HfFeRhAl, (110) film, about 9 Å thick, with Tl for the outermost Al
functional: HSE06 hybrid DFT
remark: doubtful
vacuum work function: 4.1 eV

monoclinic Ni₅O₈ (C2/m)
functional: HSE06 hybrid DFT
remark: not the ground state
E_form: -0.9 eV/atom

orthorhombic Cu₃Ni (Pmmn)
functional: HSE06 hybrid DFT
computed Eg: 0.0 eV
measured: Cu0.75Ni0.25 (alloy, Fm-3m): band gap = 0 eV (metallic, no gap)

corundum-type Ga₂O₃, Pd(Ga) defect, 1 of 16 replaced
functional: HSE06 hybrid DFT
computed maximum bandgap in the neighbourhood of the Fermi energy: 2.393 eV
computed ε(lowest unoccupied) − ε(highest occupied): 2.393 eV
total spin moment per cell: 1 Bohr magnetons
largest local magnetic moment (spin contribution): 0.613 Bohr magnetons
measured: undoped Ga2O3 (α, corundum, R-3c): band gap = 5.1 eV